First-principles data

Crystal, Space group, Case, Method, Remark, Result
InGa5Se5S, "Cm, No. 8", -, r2SCAN-L, -, electron effective mass 0.15 m₀
La3Mn2N5, Immm, "(010) surface, 5.6 Å film", r2SCAN, not the ground state, theoretical VBM–CBM gap 0.00 eV
CuZn2Al, Pmmn, -, PBEsol, without LO-TO splitting, highest phonon wavenumber at q = 0 (without LO–TO splitting) 278 cm-1
MgPtAgGa, F-43m, "Cd substituting for Mg, 1 in 8", r2SCAN, -, "lattice constant a 6.341 Å; ⟨d_NN⟩ (dopant site, 8-fold coordination) 2.789 Å; change in cell volume per atom 0.732 %"
NiAs-type AlP, P63/mmc, "Mg substituting for Al, 1 in 18", PET-OMat-S (machine-learned potential), -, substitution energy 0.10 eV
(11-20)-oriented LaFe2Si surface, "R-3m, No. 166", 8.1 Å slab, r2SCAN+rVV10, -, magnetization M 1.08 Bohr magnetons per atom
(11-20)-oriented BaPdCuSi surface, "R3m, No. 160", 4.2 Å slab, PBEsol, -, work function φ 3.12 eV
(001)-oriented Y6Ru5Ag surface, "Immm, No. 71", 14.3 Å slab, r2SCAN+D3(BJ)+SOC, -, N(E) within ~0.2 eV of E_F 0.733 states/eV per atom